SrCaCo(PO4)2 in P-1, (010) surface plane, O termination above O (out of PO), half a layer of O, P (out of PO) and Co, from the bulk band edges by r²SCAN+U → VBM depth below vacuum 6.88 eV
BaSrCu2Se2F2 in P4mm, Cu vacancy, in the growth that favours it most by r²SCAN with HSE06 band edges → energy of formation for net charge 0 with the electron chemical potential at the VBM 0.58 eV, energy of formation for net charge -1 with the electron chemical potential at the VBM 0.68 eV
ferroelectric LiNbO3, Cu substitutional on Nb by HSE06 hybrid DFT (remark: further charges may be stable) → ε(4+/3+) − Ev 0.94 eV, Ec − ε(4+/3+) 4.18 eV, ε(3+/2+) − Ev 0.97 eV, Ec − ε(3+/2+) 4.16 eV, ε(2+/1+) − Ev 1.07 eV, Ec − ε(2+/1+) 4.06 eV
SrGaAlS4 in P4/nbm, H in an interstitial position by HSE06 hybrid DFT → ε(1+/1-) − Ev 2.65 eV, Ec − ε(1+/1-) 1.09 eV
Sr2Co(PO4)2 in P21/c, (100) surface, ending in half a plane of Sr2O2 over PO by r²SCAN+U → filled surface-state level above Ev 0.37 eV, isotropic part of the surface stress tensor (positive for tension) 0.6 N/m
GaTi3N2 in P63/mmc by r2SCAN meta-GGA → formation energy -1.52 eV atom⁻¹
MgIrGa2 in P21/c, Mg migration by the interstitial mechanism, path: the easiest by r²SCAN on a learned potential's paths → activation energy for migration 0.50 eV
BiB2O4F in P32, (2-1-11) surface plane, O termination above BO, from the bulk band edges by r2SCAN meta-GGA → VBM depth below vacuum 7.20 eV